{"compound": "KS₈", "space_group": "I4/mmm, No. 139", "method": "GGA-PBEsol", "E_form [eV atom⁻¹]": -0.1}
{"compound": "NiAs-type IrSn", "system": "biaxial ε∥ = +1%, (11-20) plane", "method": "r2SCAN meta-GGA", "electronic DOS in a window of about ±0.2 eV centered on the Fermi energy [states/eV per atom]": 0.361, "avg. Fermi velocity vF [10⁵ m/s]": 8.422, "strain energy per atom [meV/atom]": 2.500, "mean in-plane stress σ∥ (positive = tensile) [GPa]": 2.018}
{"compound": "La₂VNiO₆", "space_group": "R-3, No. 148", "method": "r2SCAN meta-GGA", "remark": "not the ground state", "volume [Å³ per atom]": 12}
{"compound": "Rb5NaSOTe", "space_group": "P4mm", "method": "r2SCAN meta-GGA", "lowest optical-branch frequency at the BZ center (negative for an imaginary mode) [cm^-1]": 35.40, "relative permittivity εr (electronic contribution, averaged over directions)": 2.970, "mean long-wavelength refractive index": 1.723}